{"formula": "Ta6CN2", "sg": "P312", "case": "+1.6% biaxial strain in the (10-10) plane", "xc": "DFT-PBE", "density of states within about 0.2 eV of the Fermi energy [states/eV per atom]": 0.313, "strain energy Es [meV/atom]": 11.27, "direction-averaged in-plane stress σip (positive for tension) [GPa]": 7.955}
{"formula": "Li3TaTe4", "sg": "Pm-3m", "xc": "PET-OMat-S (machine-learned potential)", "remark": "without LO-TO splitting", "ω_max(Γ) [cm⁻¹]": 298}
{"formula": "lithium hexafluoroantimonate(V)", "sg": "R-3", "xc": "optB88-vdW", "calculated band-gap energy [eV]": 4.11}
{"formula": "NiTl2NaF6", "sg": "Fm-3m", "xc": "DFT-r2SCAN", "net magnetic moment μ [Bohr magnetons per atom]": 0.30}
{"formula": "Ru3LuSi2", "sg": "P6/mmm", "xc": "PET-MAD-S 1.6 (machine-learned potential)", "enthalpy of formation [eV/atom]": -0.66}
{"formula": "B3SbAs2", "sg": "Imm2", "xc": "DFT-r2SCAN", "hole effective mass (harmonic mean over directions) [m0]": 0.220}
{"formula": "GaAgSeTe", "sg": "P3m1", "xc": "DFT-PBEsol", "enthalpy of formation [eV/atom]": -0.23}
{"formula": "TaAsO", "sg": "P2_1/c", "xc": "DFT-r2SCAN", "volume [Å3/atom]": 15.5}
{"formula": "Hg2PCl", "sg": "R3m", "xc": "SevenNet-l3i5 (machine-learned potential)", "bulk modulus [GPa]": 21}
{"formula": "Pt3Fe", "sg": "P4/mmm", "case": "+1.6% uniaxial strain along [001]", "xc": "DFT-r2SCAN", "density of states within about 0.4 eV of the Fermi energy [states/eV per atom]": 0.718, "max. atomic spin moment ms [Bohr magnetons]": 3.538, "experiment": "unstrained Pt3Fe (Cu3Au type, Pm-3m): ordered moment = 3.3 μB (for Fe, atomically ordered, neutron diffraction)"}
{"formula": "NbTi7N8", "sg": "C2/m", "xc": "DFT-PBEsol", "shortest center-to-vertex distance in the N coordination polyhedron [Å]": 2.078, "first-shell N bond distance (max.) [Å]": 2.165}
{"formula": "HfTi2Se5Te", "case": "sheet, on the lattice of HfZr2Se5Te", "xc": "rev-vdW-DF2", "workfunction [eV]": 5.35}